Relaxed structures from a DFT study of RuCpEt(CO)2 adsorbed on bare Cu(111)

They can include metastable forms and reference structures, such as a clean host or a free molecule. Learned potentials proposed many of the starting structures, and made any amorphous part.

A slab (C9Cu64H10O2Ru), relaxed in r2SCAN+rVV10 with the first 32 atoms held:
86
Lattice="10.07 0 0 -5.035 8.7209 0 0 0 27" pbc="T T F"
Cu 0 1.454 5
Cu 2.518 1.454 5
Cu 5.035 1.454 5
Cu 7.553 1.454 5
Cu -1.259 3.634 5
Cu 1.259 3.634 5
Cu 3.776 3.634 5
Cu 6.294 3.634 5
Cu -2.518 5.814 5
Cu 0 5.814 5
Cu 2.518 5.814 5
Cu 5.035 5.814 5
Cu -3.776 7.994 5
Cu -1.259 7.994 5
Cu 1.259 7.994 5
Cu 3.776 7.994 5
Cu 1.259 0.727 7.056
Cu 3.776 0.727 7.056
Cu 6.294 0.727 7.056
Cu 8.811 0.727 7.056
Cu 0 2.907 7.056
Cu 2.518 2.907 7.056
Cu 5.035 2.907 7.056
Cu 7.553 2.907 7.056
Cu -1.259 5.087 7.056
Cu 1.259 5.087 7.056
Cu 3.776 5.087 7.056
Cu 6.294 5.087 7.056
Cu -2.518 7.267 7.056
Cu 0 7.267 7.056
Cu 2.518 7.267 7.056
Cu 5.035 7.267 7.056
Cu 2.481 0.02 9.08
Cu 5.002 0.02 9.087
Cu 7.517 0.044 9.118
Cu 10.026 0.037 9.099
Cu 1.204 2.199 9.099
Cu 3.745 2.208 9.078
Cu 6.279 2.193 9.125
Cu -0.056 4.368 9.119
Cu 2.475 4.383 9.086
Cu 4.999 4.38 9.09
Cu 7.533 4.365 9.126
Cu -1.293 6.559 9.088
Cu 1.223 6.56 9.088
Cu 3.735 6.565 9.085
Cu 6.254 6.553 9.078
Cu 8.762 2.208 9.151
Cu 2.485 1.482 11.085
Cu 4.966 1.484 11.099
Cu 1.231 3.663 11.111
Cu 3.716 3.664 11.116
Cu 6.219 3.676 11.114
Cu 2.472 5.839 11.125
Cu 4.977 5.849 11.116
Cu -2.579 5.856 11.1
Cu -0.04 5.856 11.11
Cu -3.818 8.005 11.085
Cu -1.314 8.024 11.108
Cu 1.201 8.004 11.109
Cu 3.735 8.002 11.111
Cu -0.038 1.474 11.173
Cu 7.5 1.472 11.289
Cu -1.301 3.666 11.291
H 1.357 0.659 13.208
C 7.114 1.194 13.233
C -1.23 4.124 13.238
H 5.383 3.156 13.586
H 6.277 4.681 13.588
O 6.298 0.507 13.726
O -1.023 5.168 13.735
Ru 8.708 2.226 13.77
C 0.691 1.032 13.976
C 5.95 3.847 14.22
H 1.478 3.084 14.348
H 4.33 8.044 14.287
C 9.696 0.311 14.578
C 0.781 2.3 14.611
C 7.098 3.174 14.935
H 5.238 4.263 14.943
C 9.135 1.119 15.605
C -0.213 2.361 15.625
H 6.72 2.368 15.564
H 7.618 3.899 15.562
H 8.327 0.84 16.262
H -0.38 3.185 16.3

A slab (C9Cu64H10O2Ru), relaxed in r2SCAN+rVV10 with the first 32 atoms held:
86
Lattice="10.07 0 0 -5.035 8.7209 0 0 0 27" pbc="T T F"
Cu 0 1.454 5
Cu 2.518 1.454 5
Cu 5.035 1.454 5
Cu 7.553 1.454 5
Cu -1.259 3.634 5
Cu 1.259 3.634 5
Cu 3.776 3.634 5
Cu 6.294 3.634 5
Cu -2.518 5.814 5
Cu 0 5.814 5
Cu 2.518 5.814 5
Cu 5.035 5.814 5
Cu -3.776 7.994 5
Cu -1.259 7.994 5
Cu 1.259 7.994 5
Cu 3.776 7.994 5
Cu 1.259 0.727 7.056
Cu 3.776 0.727 7.056
Cu 6.294 0.727 7.056
Cu 8.811 0.727 7.056
Cu 0 2.907 7.056
Cu 2.518 2.907 7.056
Cu 5.035 2.907 7.056
Cu 7.553 2.907 7.056
Cu -1.259 5.087 7.056
Cu 1.259 5.087 7.056
Cu 3.776 5.087 7.056
Cu 6.294 5.087 7.056
Cu -2.518 7.267 7.056
Cu 0 7.267 7.056
Cu 2.518 7.267 7.056
Cu 5.035 7.267 7.056
Cu 2.482 0.021 9.084
Cu 5.002 0.022 9.092
Cu 7.518 0.039 9.113
Cu 10.029 0.036 9.101
Cu 1.207 2.197 9.102
Cu 3.743 2.208 9.085
Cu 6.277 2.196 9.123
Cu 8.766 2.206 9.137
Cu -0.051 4.372 9.113
Cu 2.479 4.382 9.088
Cu 4.998 4.381 9.093
Cu 7.531 4.367 9.121
Cu -1.294 6.559 9.092
Cu 1.223 6.561 9.094
Cu 3.738 6.564 9.088
Cu 6.252 6.556 9.083
Cu 2.481 1.48 11.105
Cu 4.966 1.491 11.108
Cu 1.238 3.657 11.106
Cu 3.722 3.665 11.133
Cu 6.215 3.68 11.124
Cu 2.475 5.838 11.123
Cu 4.98 5.845 11.133
Cu -2.587 5.857 11.104
Cu -0.04 5.861 11.114
Cu -3.818 8.011 11.099
Cu -1.317 8.029 11.111
Cu 1.201 8.009 11.112
Cu 3.742 8 11.109
Cu -0.036 1.474 11.181
Cu 7.506 1.478 11.247
Cu -1.304 3.664 11.238
C 7.182 1.096 13.139
C -1.117 4.158 13.138
H 1.148 0.462 13.429
H 6.406 3.805 13.638
O -0.79 5.191 13.603
O 6.451 0.337 13.663
Ru 8.684 2.289 13.726
C 0.529 0.986 14.145
H 1.479 2.999 14.237
C 6.872 3.301 14.495
C 0.717 2.32 14.593
H 4.016 8.191 14.668
C 9.469 0.454 14.824
H 6.193 2.504 14.801
H -2.3 5.071 15.416
C -0.281 2.611 15.572
C 7.061 4.274 15.642
C 8.968 1.444 15.716
H 6.101 4.75 15.872
H -0.383 3.538 16.112
H 8.128 1.33 16.384
H 7.389 3.773 16.556

A slab (C9Cu64H10O2Ru), relaxed in rev-vdW-DF2 with the first 32 atoms held:
86
Lattice="10.204 0 0 -5.102 8.8369 0 0 0 27.3591" pbc="T T F"
Cu 0 1.473 5.066
Cu 2.551 1.473 5.066
Cu 5.102 1.473 5.066
Cu 7.653 1.473 5.066
Cu -1.276 3.682 5.066
Cu 1.276 3.682 5.066
Cu 3.826 3.682 5.066
Cu 6.378 3.682 5.066
Cu -2.551 5.891 5.066
Cu 0 5.891 5.066
Cu 2.551 5.891 5.066
Cu 5.102 5.891 5.066
Cu -3.826 8.1 5.066
Cu -1.276 8.1 5.066
Cu 1.276 8.1 5.066
Cu 3.826 8.1 5.066
Cu 1.276 0.737 7.15
Cu 3.826 0.737 7.15
Cu 6.378 0.737 7.15
Cu 8.928 0.737 7.15
Cu 0 2.946 7.15
Cu 2.551 2.946 7.15
Cu 5.102 2.946 7.15
Cu 7.653 2.946 7.15
Cu -1.276 5.155 7.15
Cu 1.276 5.155 7.15
Cu 3.826 5.155 7.15
Cu 6.378 5.155 7.15
Cu -2.551 7.364 7.15
Cu 0 7.364 7.15
Cu 2.552 7.364 7.15
Cu 5.102 7.364 7.15
Cu 2.517 0.018 9.198
Cu 5.07 0.018 9.204
Cu 7.621 0.045 9.239
Cu 10.162 0.036 9.217
Cu 1.222 2.226 9.218
Cu 3.797 2.236 9.195
Cu 6.368 2.219 9.244
Cu -0.057 4.42 9.24
Cu 2.511 4.439 9.204
Cu 5.068 4.437 9.206
Cu 7.639 4.42 9.244
Cu -1.308 6.644 9.204
Cu 1.244 6.644 9.202
Cu 3.788 6.65 9.204
Cu 6.339 6.638 9.195
Cu 8.879 2.236 9.278
Cu 2.523 1.498 11.231
Cu 5.039 1.5 11.242
Cu -2.607 5.928 11.244
Cu -0.034 5.929 11.247
Cu -3.863 8.108 11.23
Cu 1.222 8.106 11.246
Cu -0.036 1.491 11.319
Cu 1.251 3.707 11.258
Cu 3.773 3.709 11.265
Cu 6.309 3.719 11.252
Cu 2.51 5.912 11.275
Cu 5.05 5.92 11.265
Cu -1.326 8.127 11.257
Cu 3.791 8.105 11.257
Cu 7.605 1.486 11.462
Cu -1.315 3.708 11.465
H 1.347 0.677 13.385
C 7.244 1.201 13.448
C -1.277 4.145 13.457
H 6.343 4.666 13.833
O 6.428 0.492 13.924
H 5.464 3.12 13.857
O -1.088 5.207 13.937
Ru 8.831 2.245 13.984
C 0.691 1.054 14.17
H 1.483 3.12 14.518
C 6.039 3.825 14.479
H 4.401 8.17 14.512
C 9.836 0.331 14.792
C 0.786 2.331 14.795
C 7.211 3.169 15.18
H 5.334 4.238 15.224
C 9.286 1.147 15.825
H 6.855 2.349 15.817
C -0.198 2.396 15.828
H 7.734 3.905 15.805
H 8.485 0.866 16.504
H -0.357 3.228 16.508

A slab (C9Cu64H10O2Ru), relaxed in vdW-DF2 with the first 32 atoms held:
86
Lattice="10.6168 0 0 -5.3084 9.1944 0 0 0 28.4661" pbc="T T F"
Cu 0 1.533 5.271
Cu 2.655 1.533 5.271
Cu 5.308 1.533 5.271
Cu 7.963 1.533 5.271
Cu -1.327 3.831 5.271
Cu 1.327 3.831 5.271
Cu 3.981 3.831 5.271
Cu 6.636 3.831 5.271
Cu -2.655 6.13 5.271
Cu 0 6.13 5.271
Cu 2.655 6.13 5.271
Cu 5.308 6.13 5.271
Cu -3.981 8.428 5.271
Cu -1.327 8.428 5.271
Cu 1.327 8.428 5.271
Cu 3.981 8.428 5.271
Cu 1.327 0.766 7.439
Cu 3.981 0.766 7.439
Cu 6.636 0.766 7.439
Cu 9.289 0.766 7.439
Cu 0 3.065 7.439
Cu 2.655 3.065 7.439
Cu 5.308 3.065 7.439
Cu 7.963 3.065 7.439
Cu -1.327 5.363 7.439
Cu 1.327 5.363 7.439
Cu 3.981 5.363 7.439
Cu 6.636 5.363 7.439
Cu -2.655 7.662 7.439
Cu 0 7.662 7.439
Cu 2.655 7.662 7.439
Cu 5.308 7.662 7.439
Cu 2.631 0.013 9.59
Cu 5.285 0.012 9.591
Cu 7.939 0.012 9.586
Cu 10.594 0.011 9.583
Cu 1.306 2.314 9.582
Cu 3.958 2.312 9.591
Cu 6.611 2.31 9.587
Cu 9.266 2.311 9.581
Cu -0.021 4.612 9.586
Cu 2.631 4.612 9.588
Cu 5.283 4.612 9.587
Cu 7.941 4.613 9.587
Cu -1.35 6.908 9.592
Cu 1.305 6.909 9.588
Cu 3.957 6.908 9.587
Cu 6.612 6.909 9.593
Cu -0.019 1.545 11.725
Cu 2.626 1.546 11.742
Cu 5.283 1.544 11.742
Cu 7.942 1.546 11.736
Cu -1.346 3.84 11.731
Cu 1.304 3.844 11.744
Cu 3.955 3.848 11.743
Cu 6.611 3.844 11.724
Cu -2.677 6.143 11.746
Cu -0.02 6.141 11.744
Cu 2.631 6.144 11.75
Cu 5.282 6.143 11.746
Cu -4.008 8.443 11.746
Cu -1.351 8.44 11.743
Cu 1.307 8.44 11.743
Cu 3.958 8.441 11.738
H 8.998 0.148 14.68
H 0.009 2.284 14.652
O 5.237 1.882 14.916
O -2.685 5.494 14.97
C 6.252 2.212 15.38
C 7.901 4.416 15.408
C 9.249 0.765 15.529
C -0.509 1.891 15.514
Ru 7.923 2.67 16.14
C 8.769 0.584 16.877
C -0.446 2.423 16.853
H 4.844 3.844 17.142
H 5.89 5.264 17.145
H 0.15 3.263 17.172
H 2.814 8.986 17.218
C 9.366 1.594 17.688
C 5.635 4.356 17.696
C 6.855 3.455 17.918
H 6.573 2.561 18.477
H 7.625 3.988 18.481
H 9.207 1.729 18.746
H 5.209 4.668 18.658
